| crystal | space group | case | functional | remark | ionization energy [eV] | measured |
|---|---|---|---|---|---|---|
| cubic Cs2PdF6 | No. 225 | (110) surface plane, 6.3 Å film | PBEsol | - | 7.09 | - |
| rock-salt ScN | - | (001) surface plane, 8.9 Å film | PBE | - | 3.49 | - |
| monoclinic ordered Hf0.5Ti0.5O2 | No. 13 | (001) surface plane, 7.7 Å film | PBE | - | 6.08 | - |
| galena (PbS) | - | (110) surface plane, 8.5 Å film | PBE | - | 4.66 | PbS (Fm-3m): ionisation energy 5 eV (photoemission threshold) |
| trigonal ordered Cd0.5Zn0.5O | No. 156 | (11-20) surface plane, 10.1 Å film | PBEsol | - | 5.78 | - |
| rock-salt RbH | Fm-3m | (001) surface, 11.9 Å film | LDA | - | 3.34 | - |
| rhombohedral AlBAs2 | No. 160 | (11-20) surface plane, 12.8 Å film | PBE | - | 4.68 | - |
| chalcopyrite MgSiAs2 | No. 122 | (110) surface plane, 10.5 Å film | PBEsol | - | 5.21 | - |
| cubic C | No. 227 | (110) surface plane, 5.0 Å film, hydrogen-capped | r2SCAN | - | 3.55 | - |
| CdZnSSe | R3m | (11-20) surface, 10.0 Å film | PBEsol | - | 5.74 | - |
| ZnGeCl6 | - | 2D sheet | PBE | - | 7.75 | - |
| monoclinic ordered Ge0.5Si0.5O2 | No. 12 | (100) surface plane, 8.7 Å film | PBEsol | - | 6.41 | - |
| Ti2N2O | Cc | (010) surface, 10.2 Å film | r2SCAN | - | 6.50 | - |
| monoclinic YSc2In3N6 | No. 12 | (100) surface plane, 20.9 Å film | r2SCAN | - | 4.42 | - |
| In3AsSb2 | I-4m2 | (100) surface, 4.6 Å film | HSE03 | - | 5.11 | - |
| hexagonal CsMgCl3 | - | (11-20) surface plane, 11.2 Å film | AM05 | - | 6.55 | - |
| orthorhombic GeAsSe | No. 52 | 2D sheet, 1 layer | HSEsol | - | 6.30 | - |
| rhombohedral NaBiS2 | No. 166 | (11-20) surface plane, 12.2 Å film | PBE | - | 4.88 | - |
| akimotoite (MgSiO3) | No. 148 | (10-11) surface plane, 11.7 Å film | LDA | - | 5.86 | - |
| α-LiAlO2 | No. 166 | (11-20) surface plane, 5.7 Å film | PBE | - | 6.00 | - |
| SnSiO4 | Cmmm | (010) surface, 9.7 Å film | PBE | - | 6.97 | - |
| PtS2 | P-3m1 | sheet, 4 layers | PBE | - | 5.10 | - |
| Mo2S3Se | Cm | sheet, 1 layer | PBE+D3(BJ) | doubtful | 5.92 | - |
| orthorhombic ordered InTe0.5S0.5 | No. 31 | (100) surface plane, 8.4 Å film | revTPSS | - | 5.34 | - |
| AlAs | - | (110) thin film, about 14 Å thick | r2SCAN+D3(BJ) | - | 5.64 | - |
| trigonal YF3 | No. 164 | (10-10) surface plane, 6.8 Å film | PBEsol | - | 8.92 | - |
| Sb2Se2Te | - | neutral Se vacancy in a sheet, 35-atom cell | PBEsol | - | 4.98 | - |
| rock-salt SrO | - | (110) surface plane, 9.0 Å film | r2SCAN | - | 3.11 | - |
| rhombohedral Pt2PBr | No. 160 | 2D sheet, 2 layers | PBE+rVV10L | doubtful | 5.56 | - |
| AgCl | - | (001) film, about 11 Å thick, with Li for the outermost Ag | SCAN | - | 5.68 | - |
| orthorhombic Cd2HgSTe2 | No. 44 | (010) surface plane, 4.5 Å film | HSE06@PBE | - | 5.76 | - |
| orthorhombic PbGeSSe | No. 31 | (110) surface plane, 7.6 Å film | LDA | - | 4.50 | - |